DFT results

PBEsol predicts that Ag3 Cu1 O4 (Fmmm) has a bulk modulus B of 128 GPa.